Computed values

an optimally tuned hybrid (PBE-based, with a spin-orbit correction) run on ferroelectric lithium metatantalate (R3c) finished: computed optimally tuned hybrid-functional separation between the lowest direct gap and the fundamental gap = 0.02 eV
an optimally tuned hybrid (PBE-based, with a spin-orbit correction) run on HfS3 (P21/m) finished: computed optimally tuned hybrid-functional separation between the lowest direct gap and the fundamental gap = 0.04 eV
an optimally tuned hybrid (PBE-based, with a spin-orbit correction) run on CuNbO₃ (C2/m) finished: computed optimally tuned hybrid-functional separation between the lowest direct gap and the fundamental gap = 0.04 eV
an optimally tuned hybrid (PBE-based, with a spin-orbit correction) run on foordite tin niobate finished: computed optimally tuned hybrid-functional separation between the lowest direct gap and the fundamental gap = 0.14 eV
an optimally tuned hybrid (PBE-based, with a spin-orbit correction) run on Ag₂AsCuS₄ (I-4) finished: computed optimally tuned hybrid-functional separation between the lowest direct gap and the fundamental gap = 0.00 eV
an optimally tuned hybrid (PBE-based, with a spin-orbit correction) run on AgLa₃S₇Si (P6₃) finished: computed optimally tuned hybrid-functional separation between the lowest direct gap and the fundamental gap = 0.16 eV
an optimally tuned hybrid (PBE-based, with a spin-orbit correction) run on Bi₂O₁₁Zr₄ (C2/c) finished: computed optimally tuned hybrid-functional separation between the lowest direct gap and the fundamental gap = 0.21 eV
an optimally tuned hybrid (PBE-based) run on C2H2N6 (P21/c) finished: computed optimally tuned hybrid-functional separation between the lowest direct gap and the fundamental gap = 0.11 eV, tuned short-range exact-exchange mixing parameter = 40.6 %, spread Ω of the Wannier function used in the optimal tuning = 3.37 Å²
an optimally tuned hybrid (PBE-based, with a spin-orbit correction) run on K2Ga4O7 (P21/c) finished: computed optimally tuned hybrid-functional separation between the lowest direct gap and the fundamental gap = 0.00 eV
an optimally tuned hybrid (PBE-based, with a spin-orbit correction) run on AlCu₂InSSe₃ (P1) finished: computed optimally tuned hybrid-functional separation between the lowest direct gap and the fundamental gap = 0.00 eV
an optimally tuned hybrid (PBE-based, with a spin-orbit correction) run on ZrNCl (R-3m) finished: computed optimally tuned hybrid-functional separation between the lowest direct gap and the fundamental gap = 0.44 eV
an optimally tuned hybrid (PBE-based, with a spin-orbit correction) run on calciotantite (CaO₁₁Ta₄) finished: computed optimally tuned hybrid-functional separation between the lowest direct gap and the fundamental gap = 0.16 eV
an optimally tuned hybrid (PBE-based, with a spin-orbit correction) run on Al₂N₃Y (Cmc2₁) finished: computed optimally tuned hybrid-functional separation between the lowest direct gap and the fundamental gap = 0.16 eV
an optimally tuned hybrid (PBE-based, with a spin-orbit correction) run on InS₃Y (P2₁/m) finished: computed optimally tuned hybrid-functional separation between the lowest direct gap and the fundamental gap = 0.00 eV
an optimally tuned hybrid (PBE-based, with a spin-orbit correction) run on Ba₂O₅Y₂ (C2/m) finished: computed optimally tuned hybrid-functional separation between the lowest direct gap and the fundamental gap = 0.18 eV
an optimally tuned hybrid (PBE-based, with a spin-orbit correction) run on CdHg₂MgS₄ (I-42m) finished: computed optimally tuned hybrid-functional separation between the lowest direct gap and the fundamental gap = 0.00 eV